Computed values

When Ru diffusion in bulk fcc Cu is calculated with RPBE (remark: the same calculation in r2SCAN missed its lab check), the energy barrier for migration of the pair formed by Ru on a Cu site and a Cu vacancy is 1.22 eV.